Calculated properties

Compound & Space group & Theory & Volume [Å³/atom] \\
\hline
tetragonal CsK$_{2}$Au$_{3}$ & #123 & DFT (r2SCAN) & 32.9 \\